Computed values

Q: What does r2SCAN give for vacancy-ordered double perovskite Rb₂ZrCl₆?
A: The mass per unit volume is 2.96 g/cc and the E_coh is 3.95 eV per atom.
Measurements on it find a density of 2.94 g/cm³ (298 K).

Task: estimate the r2SCAN result for CaBeGe (P4/nmm).
Answer: shear modulus 48.3 GPa and Young's modulus E 115 GPa